CoCu (space group Pm3̄m) | MEAM (force field) | shear modulus (Hill average) 42.04 GPa | Young's modulus (Hill average) 115.7 GPa | energy relative to the P2/m structure 152.4 meV/atom | Poisson's ratio (Hill average) 0.376
HfTiV₂O₈ (space group C222), (010)-plane biaxial strain: -0.5% | CHGNet 0.3.0 (machine-learned potential) | energy relative to the unstrained cell 0.436 meV/atom | mean in-plane stress, positive in tension -1.132 GPa